Relaxed structures from a DFT study of the gas-phase silylation Ru(CH2CHCH2)2(cod) + Si2H6 → Ru(CH2CHCH2)(SiH3)(cod) + SiH3CH2CHCH2; cod: 1,5-cyclooctadiene

They can include metastable forms and fragments. Learned potentials proposed many of the starting structures.

A free molecule (11 C, 20 H, 1 Ru and 1 Si atoms, singlet), relaxed in ωB97X-D3(BJ):
33
pbc="F F F"
Ru -0.371 0.083 -0.758
C -1.509 -0.9 -2.274
H -2.36 -1.561 -2.085
H -0.712 -1.344 -2.889
C -1.729 0.506 -2.349
H -2.717 0.901 -2.089
C -0.635 1.409 -2.424
H 0.236 1.141 -3.041
H -0.822 2.484 -2.339
C 0.544 1.44 0.794
H 0.132 2.441 0.633
C 1.498 0.978 -0.11
H 1.774 1.636 -0.941
C 2.487 -0.132 0.222
H 3.444 0.077 -0.28
H 2.707 -0.124 1.3
C 1.992 -1.527 -0.214
H 2.553 -2.316 0.322
H 2.228 -1.672 -1.283
C 0.498 -1.74 -0.047
H 0.091 -2.573 -0.631
C -0.27 -1.27 1.022
H -1.232 -1.773 1.165
C 0.305 -0.626 2.281
H 1.274 -1.1 2.506
H -0.351 -0.879 3.127
C 0.462 0.908 2.211
H 1.366 1.222 2.764
H -0.384 1.39 2.718
Si -2.234 0.62 0.473
H -2.661 2.033 0.201
H -3.389 -0.239 0.058
H -2.218 0.504 1.957

The products' complex (14 C, 28 H, 1 Ru and 2 Si atoms, singlet), relaxed in ωB97X-D3(BJ):
45
pbc="F F F"
Ru -0.163 0.578 -0.053
C -1.996 -2.332 0.287
H -2.169 -2.44 1.367
H -1.047 -2.839 0.057
C -1.978 -0.884 -0.158
H -2.82 -0.296 0.221
C -1.463 -0.545 -1.414
H -1.972 0.175 -2.057
H -0.937 -1.329 -1.964
C -0.582 2.292 -1.441
H -0.82 2.069 -2.486
H 0.194 3.046 -1.308
C -1.616 2.137 -0.49
H -2.582 1.742 -0.822
C -1.368 2.158 0.904
H -0.654 2.864 1.336
H -2.213 1.922 1.559
C 1.596 1.878 0.33
H 1.237 2.905 0.441
C 1.451 1.071 1.462
H 1.02 1.555 2.338
C 2.34 -0.113 1.774
H 3.337 0.259 2.074
H 1.932 -0.624 2.659
C 2.441 -1.1 0.604
H 3.375 -0.939 0.042
H 2.506 -2.124 0.999
C 1.261 -1.022 -0.366
H 0.719 -1.965 -0.481
C 1.281 -0.176 -1.503
H 0.776 -0.538 -2.4
C 2.378 0.811 -1.837
H 3.265 0.275 -2.224
H 2.014 1.438 -2.666
C 2.747 1.704 -0.653
H 3.615 1.297 -0.112
H 3.061 2.696 -1.014
Si -3.38 -3.223 -0.617
H -4.669 -2.511 -0.399
H -3.515 -4.621 -0.124
H -3.102 -3.253 -2.078
Si -0.759 -0.323 2.117
H -0.337 0.475 3.311
H -0.185 -1.68 2.367
H -2.219 -0.47 2.416

The reactants' complex (14 C, 28 H, 1 Ru and 2 Si atoms, singlet), relaxed in ωB97X-D3(BJ):
45
pbc="F F F"
Ru -1.201 0.109 -0.567
C -1.825 -2.039 -0.959
H -0.983 -2.675 -0.685
H -2.797 -2.441 -0.663
C -1.799 -1.294 -2.166
H -2.757 -1.018 -2.616
C -0.621 -0.675 -2.604
H -0.669 0.013 -3.454
H 0.342 -1.168 -2.466
C -1.198 2.182 -1.392
H -0.486 2.387 -2.198
H -1.201 2.938 -0.606
C -2.385 1.491 -1.733
H -2.518 1.152 -2.764
C -3.234 0.965 -0.73
H -3.459 1.542 0.169
H -4.04 0.299 -1.052
C 3.907 -0.262 0.169
H 4.737 -0.492 -0.51
C 3.502 -1.241 0.988
H 4.01 -2.209 0.905
C 2.399 -1.138 2.012
H 2.591 -1.856 2.824
H 2.432 -0.146 2.484
C 0.969 -1.401 1.472
H 0.764 -2.482 1.495
H 0.264 -0.953 2.183
C 0.719 -0.925 0.048
H 0.767 -1.743 -0.674
C 1.074 0.329 -0.456
H 1.306 0.378 -1.522
C 1.859 1.361 0.315
H 1.595 2.376 -0.017
H 1.637 1.325 1.387
C 3.367 1.149 0.056
H 3.592 1.507 -0.964
H 3.938 1.816 0.728
Si -2.381 -0.927 1.276
H -2.545 -0.125 2.524
H -1.79 -2.202 1.772
H -3.796 -1.251 0.932
Si -1.052 1.525 1.414
H -0.231 2.75 1.18
H -0.441 0.953 2.65
H -2.362 2.117 1.816
